First-principles data

fluorinated monoclinic HfO2(001), with 7.6 bridging F per nm², F atom (bonded to Hf of the surface; F-surface Hf 2.01 Å) of reacted NF3 (split into NO (with O from the slab, with no bond to the surface) and 3 × F (on Hf)), coverage 0.95 per nm²
functional: r2SCAN+rVV10
remark: one of several forms of this termination; the surface is metastable, as it has a lower form; other products may be lower
height above the topmost non-hydrogen atom of the adsorbate-free surface: 0.4 Å